First-principles data

Calculations on Ba3CeTiS6 (R-3c, #167) with r²SCAN+rVV10 yield a hole mass (along c) of 2.5 m_e. Calculations on Lu(OH)3 (R-3, #148) with r2SCAN yield a hole mass (in the ab plane) of 2.9 m_e and a hole mass (along c) of 3.0 m_e. Calculations on KVSbI6 (P312, #149) with r²SCAN+U+rVV10 yield a hole mass (in the ab plane) of 4.9 m_e and a hole mass (along c) of 2.8 m_e. Calculations on Tl2ZrI5Cl (I4mm, #107) with r²SCAN+rVV10 yield a hole mass (in the ab plane) of 0.91 m_e and a hole mass (along c) of 0.57 m_e. With r²SCAN+rVV10, we obtain for C16H10CuN12 (P-1) a hole mass (at 7° from a) of 7.8 m_e, a hole mass (at 28° from [01−1]) of 31 m_e and a hole mass (at 12° from [111]) of 36 m_e. Calculations on Tl2VBr5 (Cmcm, #63) with r²SCAN+U+rVV10 yield a hole mass (along b) of 1.5 m_e, a hole mass (along c) of 3.0 m_e and a hole mass (along a) of 3.1 m_e. With r²SCAN+rVV10, we obtain for TlCdCl2F (P2_1/m, #11) a hole mass (at 6° from a) of 1.5 m_e, a hole mass (along b) of 2.5 m_e and a hole mass (at 6° from the normal to the ab plane) of 8.2 m_e. With r2SCAN, we obtain for Ca3(BO3)2 (R-3c, #167) a hole mass (in the ab plane) of 1.2 m_e and a hole mass (along c) of 18 m_e.